First-principles data

With PBE0-D3(BJ), we obtain for gaseous BiCl2(SH) a Bi-Cl bond distance, center to ligand of 2.435 Å, a Bi-S bond distance, center to ligand of 2.497 Å, an intrinsic atomic orbital (IAO) charge of the central Bi atom of 1.02 e and a q(Bi) of the central atom from Bader analysis of 1.42 e.
Calculations on gaseous BiCl2(OMe) with PBE0-D3(BJ) yield a Bi-Cl bond distance, center to ligand of 2.438 Å, a Bi-O bond distance, center to ligand of 2.028 Å, an intrinsic atomic orbital (IAO) charge of the central Bi atom of 1.26 e and a q(Bi) of the central atom from Bader analysis of 1.65 e.
Calculations on gaseous BiCl (name: bismuth monochloride) with ωB97X-D3(BJ) yield a Bi–Cl interatomic distance of 2.420 Å.